Calculated properties

Calculations on an H atom (neighbours Zn at 1.65 Å (which has 3 O), In at 2.08 Å (4 O); nearest O at 2.65 and 2.88 Å) at an O vacancy holding one H (charge -1; as H on metal; the missing O was bonded to 2 In and 1 Zn; nearest metals In at 1.5 Å, In at 1.8 Å, Zn at 2.1 Å, Ga at 3.3 Å and Zn at 3.5 Å) in amorphous InGaZnO4 of low density (5.24 g/cm³) with HSE06 on r2SCAN geometries (remark: such values missed their lab check, which had only other elements; a learned potential made the glass; it may ionize in a larger cell; metals trap two of the electrons, and in HSE06 such forms are almost never as stable as charge +1) yield a quadrupole coupling C_Q of ²H of 0.050 MHz and a field-gradient asymmetry η of 0.33. Calculations on a regular O atom near the interface of Al2O3 on cation-terminated In0.5Ga0.5As(001) (0.5 Å into the amorphous Al2O3 from interface 1, the upper cation-terminated (001) face of In0.5Ga0.5As against Al2O3, total charge +1, reaction: H in a bond of the channel → H on the interface's O) with HISS (remark: one path at one site in one model; the bonds that change differ from those named; not checked against measurements) yield a forward barrier of 1.01 eV. With PBEsol ΔSCF on HSE06 geometries, we obtain for a Ga atom (bonded to 3 N at 1.96 to 2.00 Å; 1.9 Å from the defect's centre; 3.5 Å into the Al0.25Ga0.75N from the interface at the N face (000-1) of GaN) at an N vacancy (charge 0; spin moment 1 μB; 4.1 Å into the Al0.25Ga0.75N from the interface at the N face (000-1) of GaN) in a stack of epitaxial Al0.25Ga0.75N constrained to the in-plane lattice of its GaN(0001) substrate (remark: atoms' shifts narrowly missed their lab check; one small model of the interface; the alloy is an ordered stand-in; the mean of any spin-split line) a core-level Ga 2p binding-energy shift (relative to the same atom without the defect) of -0.29 eV. With rev-vdW-DF2, we obtain for Ni(tmeda) adsorbed on Al-terminated Ni2Al3(10-11) (tmeda: tetramethylethylenediamine) a net Bader charge on the adsorbate of -1.38 e, a work function change on adsorption (one adsorbate per 1.21 nm²) of -1.34 eV and a highest harmonic wavenumber of the adsorbate of 3034 cm-1. Calculations on dissociative electron capture by gaseous SeCl(NiPr2) to give Se(NiPr2)⁻ and atomic chlorine with B2GP-PLYP-D3(BJ)//ωB97X-D3(BJ) (remark: not checked against measurements) yield a thermochemical threshold energy at 0 K of 1.21 eV. Calculations on an In atom (bonded to 5 O; 3.48 Å from the defect) at interstitial H (charge -1; as a hydroxyl; nearest metals Zn at 2.3 Å, Zn at 2.6 Å, In at 2.7 Å, In at 2.9 Å and In at 2.9 Å) in amorphous In-Ga-Zn-O (In:Ga:Zn = 5:1:6) with HSE06 on r2SCAN geometries (remark: such values missed their lab check, which had only other elements; a learned potential made the glass; it may ionize in a larger cell; metals trap two of the electrons, and in HSE06 such forms are almost never as stable as charge +1; includes a lasting rearrangement of the glass) yield a quadrupole coupling C_Q of ¹¹⁵In of 205 MHz. Calculations on Ru(PF3)5 adsorbed on Ru(0001) with a precoverage of 1.9 PF3 nm⁻² (A = 1.59 nm²) with rev-vdW-DF2 (remark: this method missed its lab check on clean surfaces) yield an adsorption energy (negative if bound) of -0.64 eV and a change in adsorption energy from the clean surface (positive if weaker) of -0.13 eV. With PBEsol ΔSCF on r2SCAN+rVV10 geometries, we obtain for a Co atom (in C12H10Co2O6; bonded to 6 C and Co) of reacted dicobalt hexacarbonyl tert-butylacetylene (rearranged) on hydroxylated m-ZrO2(-111) slab with 4.5 bridge-bonded OH per nm² of surface (surface coverage 0.75 nm⁻²) (remark: not checked against measurements; other products may be lower; less sure for a transition metal in a compound) a core-level Co 2p3/2 binding-energy shift (relative to Co bonded to 5 C and Co in gaseous CCTBA) of -0.90 eV. With r2SCAN+rVV10 on rev-vdW-DF2 geometries, we obtain for an ordered monolayer of the thiol C10H5F17S (R-SH → RS* + ½ H2, R = 1H,1H,2H,2H-perfluorodecyl) on bare Ir(111) (3.14 molecules per nm², 2 per cell) (remark: not checked against measurements; a thicker slab probably binds a little more strongly) a reaction energy per molecule (from the uncoated surface and the gas, negative if favourable) of -2.72 eV. With r2SCAN+rVV10, we obtain for Zr_Ge in ordered GeSe0.25S0.75 (P-1, no. 2) (ordered alloy, Wyckoff position 2i with 2 S and 1 Se neighbors at an average distance of 2.48 Å) a distance from the Zr atom to its nearest neighbour, S (charge +2) of 2.59 Å, a displacement of the Zr atom from the lattice site (charge +2) of 0.46 Å, a distance from the Zr atom to its nearest neighbour, S (charge +1) of 2.61 Å and a displacement of the Zr atom from the lattice site (charge +1) of 0.42 Å. With rev-vdW-DF2, we obtain for the band of the antisymmetric Hf-Cl stretch of Cl bonded to Hf and Ti (one mode per cell) at the reacting site after the step HfCl4 → HfCl3* + Cl* on TiN(100), clean surface (simulation cell of 1.2 nm²) (remark: such values missed their lab check in r2SCAN+rVV10; the product may have lower forms) a harmonic wavenumber of 345 cm-1. With r2SCAN+rVV10, we obtain for an N atom (in C8H26N4Sn; bonded to 2 C and Sn; accepting an H bond from O) of reacted Sn(NMe2)4 (turned into C8H26N4Sn (with H2 from the slab, on Ge)) on dimerized (100) face of Si0.5Ge0.5, each dimer carrying OH on its silicon atom and H on its germanium atom, with the OH groups zigzagging from side to side along the row (surface coverage 0.82 nm⁻²) (remark: one random arrangement of the alloy; other products may be lower) a bond length N-C of 1.46 Å, a bond length N-Sn of 2.12 Å, a hydrogen-bond length from H to its acceptor (accepted from O) of 1.69 Å and a height above the adsorbate-free surface's top heavy atom of 2.0 Å. Calculations on the gas-phase ligand exchange Cu(dmap)2 + Al(CH3)3 → Cu(dmap)(CH3) + Al(dmap)(CH3)2 (dmap: 1-dimethylamino-2-propoxide) with r2SCAN-D4//ωB97X-D3(BJ) (remark: not checked against measurements) yield an activation enthalpy at 298 K (from separated reactants, doublet path) of -63.1 kJ/mol. Calculations on an SnS-type monolayer of SnTe (at +2% strain along the zigzag axis with the other axis held, uniform polarization reversal at fixed lattice, s is the path length over all atoms) with r2SCAN+rVV10 (remark: not checked against measurements) yield a polar displacement of the metals along the armchair axis at s = 0.06 Å of 0.22 Å, a polar displacement of the metals along the armchair axis at s = 0.13 Å of 0.19 Å, a polar displacement of the metals along the armchair axis at s = 0.2 Å of 0.14 Å, a polar displacement of the metals along the armchair axis at s = 0.28 Å of 0.08 Å and a polar displacement of the metals along the armchair axis at s = 0.36 Å of 0.00 Å. Calculations on CH3CH2OH* → CH3CHOH* + H* on Mo(110) precovered with 2.9 (CH3)3CN/nm² (A = 1.75 nm²) with RPBE//rev-vdW-DF2 yield a reverse activation barrier from the separately adsorbed products of 1.01 eV. With r2SCAN+rVV10//rev-vdW-DF2, we obtain for the reaction 67/5 CuAl(s) + Cu(P(CH3)3)Cp(g) → 8/5 Cu9Al4(s) + 3/2 Al4C3(s) + AlP(s) + 7/2 CH4(g) (remark: this method missed its lab check, putting depositions too far uphill) an electronic reaction energy of -5.78 eV, a reaction free energy with each gas at 1 bar (200 °C) of -7.17 eV, a reaction free energy with each gas at 1 bar (300 °C) of -7.40 eV and a reaction free energy with each gas at 1 bar (400 °C) of -7.63 eV. Calculations on gaseous GaH(OMe) (name: hydrido(methoxo)gallium) with binary-encounter-Bethe (BEB) theory on G0W0 levels//ωB97X-D3(BJ) (remark: not checked against measurements) yield a total electron-impact ionization cross section at 70 eV of 8.63 Å², a total electron-impact ionization cross section at 100 eV of 8.53 Å², a total electron-impact ionization cross section at 200 eV of 7.08 Å², a total electron-impact ionization cross section at 500 eV of 4.44 Å² and a total electron-impact ionization cross section at 1000 eV of 2.81 Å². With DFT-PBEsol, we obtain for the band of the O-H stretch of hydrogen-bonded OH bonded to Si (the higher in wavenumber of 2 such; one mode per cell) at the reacting site before the step O-H* + SiMe3(OEt) → O-SiMe2(OEt)* + CH4 on a-SiO2 (4.1 OH/nm²) (simulation cell of 1.5 nm²) (remark: not checked against measurements; one small patch, and a learned potential made the glass) an infrared intensity (per cell, field normal to the surface) of 12 km/mol. With DFT-HSE06, we obtain for Re on Ga's site in wurtzite GaN (P63mc) (charge +1, spin 1/2, about Cs symmetry, nucleus: Ga with 4 N at 1.93 to 1.97 Å, 3.15 Å from the atom with the most spin) (remark: the sign means little, as η is near 1) a quadrupole coupling eQVzz/h of ⁶⁹Ga of 9.57 MHz and a field-gradient asymmetry η of 0.93. Calculations on a Ga atom (bonded to 5 O; 3.41 Å from the defect) at an O vacancy with one H 3.2 Å away (charge -1; as H on metal; the missing O was bonded to 3 Ga; the metals nearest to the vacant site are Ga at 1.6 Å, In at 1.8 Å, Ga at 2.1 Å, Ga at 3.1 Å and Ga at 3.4 Å) in amorphous In-Ga oxide (In:Ga = 1:5) with DFT-r2SCAN (remark: not checked against measurements; a learned potential made the glass; metals trap two of the electrons, and in HSE06 such forms are almost never as stable as charge +1; without the cell's charged background, about 0.2 eV higher per unit of positive charge; with the core hole its sign may differ) yield an initial-state Ga 1s binding-energy shift (relative to its element's mean in the defect-free film) of 0.17 eV and an initial-state Ga 1s binding-energy shift (relative to the same atom without the defect) of -0.18 eV. With DFT-r2SCAN, we obtain for the recoil ejection of HfCl from the surface of reconstructed clean monoclinic HfO2(001) after O → 2 Cl replacement at a density of 2.8 per nm² (outward-normal kick to the whole HfCl group, 3 Hf-O and 1 Hf-Cl bonds to the surface, Hf 2.27 Å below the highest atom, 1.06 nm² cell, 0 K) (remark: not checked against measurements) a frozen-atom removal energy (to take neutral HfCl far away with every atom frozen) of 18.41 eV. With DFT-r2SCAN, we obtain for zinc-blende SiC (3C, F-43m) containing 7.6×10²⁰ V atoms/cm³ in place of 1.56% of the Si atoms (ordered doping, neutral -42m-symmetry centers, lattice parameters constrained to undoped r2SCAN values, excluding spin-orbit coupling) (remark: not checked against measurements; another form is close in energy, and other methods may prefer it) a mean energy of the minority-spin V d level in the conduction band (above the valence band edge) of 3.14 eV, a bottom of the minority-spin V d level in the conduction band (above the valence band edge) of 2.42 eV, a top of the minority-spin V d level in the conduction band (above the valence band edge) of 3.93 eV, a filling of the minority-spin V d level in the conduction band of 0.0 % and a share on V of the minority-spin V d level in the conduction band of 54 %. With DFT-r2SCAN, we obtain for Be_Si–O_C in 4H-SiC (P63mc, no. 186) (4H polytype, 0 charge state, C site with 4 Si neighbors at 1.88–1.90 Å and Si site with 4 C neighbors at 1.88–1.89 Å) a Bader charge of C (mean over 2 atoms 3.9 Å from the defect's centre) of -2.74 e. With DFT-r2SCAN, we obtain for oxygen vacancy (V_O) in the vicinity of the HfO2/GaN(0001) interface (HfO2/GaN interface #1 (Ga-polar, (0001)), 0.8 Å on the amorphous HfO2 side, bonded to 1Ga+2Hf) (remark: one site in one model; one charge is only metastable; includes a wider rearrangement of the stack; not converged with the cell's size; the same calculation in HSE06 missed its lab check) a transition level above valence band of GaN (0/-1) of 3.64 eV.